crystal  system  theory  remark  energy of the final state relative to the initial state [eV]
Si DB (back bonds: 2 Ge, 1 Si) near the HfO2/SiO2/Si0.75Ge0.25(001) interface (Si0.75Ge0.25 pseudomorphic to Si)  0.6 Å into the Si0.75Ge0.25 from interface 4, the lower (001) face of Si0.75Ge0.25 against SiO2, total charge 0, reaction: Si• + HCl → Si-Cl + H  HISS  one path at one site in one model; the released atom ends up bonded, not free; not checked against measurements  -0.30
a regular In-O bond near the interface of amorphous Al2O3 on amorphous In3GaZn2O8  3.3 Å into the amorphous In3GaZn2O8 from interface 2, total charge 0, reaction: In-O + H2 → In-H + H-O  RPBE  one path at one site in one model; the bonds that change differ from those named; an end point may not be fully relaxed; the path dips below its end; not checked against measurements  0.24